Simulation summary

Calculations on tetragonal Pd2AgCu3 (I4/mmm, No. 139) (ordered I4/mmm structure with 67% unlike-atom pairs) with MACE-MPA-0 (machine-learned potential) yield a volume of 14.2 A^3/atom.
With PBEsol, we obtain for trigonal Pb4Sn2STe5 (P3m1, No. 156) a volume of 31.2 A^3/atom.
Calculations on Ag2Cu4Al (Imm2) with PBEsol yield a volume of 13.4 A^3/atom.
Calculations on triclinic C28H24N2O4Se4 (P-1, No. 2) with rVV10 yield a volume of 10.5 A^3/atom.
With SevenNet-0 (machine-learned potential), we obtain for tetragonal La2Ni4CuSi3 (P-4m2, No. 115) ((110) biaxial strain, ε = -0.5%) a volume of 16.1 A^3/atom.
Calculations on tetragonal Ti2VSi2 (P4/mbm, No. 127) with PBEsol yield a volume of 14.2 A^3/atom.
With MACE-MPA-0 (machine-learned potential), we obtain for monoclinic Li7Mn5O12 (P2/m, No. 10) ((100) biaxial strain, ε = -3%) a volume of 8.8 A^3/atom.
Calculations on Sn13C (I-4m2) (at 4 GPa) with r2SCAN yield a volume of 30.0 A^3/atom.
With PET-OMat-S (machine-learned potential), we obtain for rhombohedral Mg3Hg4Se2Te5 (R3m, No. 160) a volume of 33.7 A^3/atom.
Calculations on rhombohedral AuPd4Sb (R-3m, No. 166) with PET-MAD-S 1.6 (machine-learned potential) yield a volume of 19.1 A^3/atom.
With PET-OMat-S (machine-learned potential), we obtain for tetragonal IrRuNi4Al6 (I4mm, No. 107) a volume of 12.6 A^3/atom.
With MACE-MPA-0 (machine-learned potential), we obtain for orthorhombic Sc3ZnN (Cmcm, No. 63) a volume of 17.2 A^3/atom.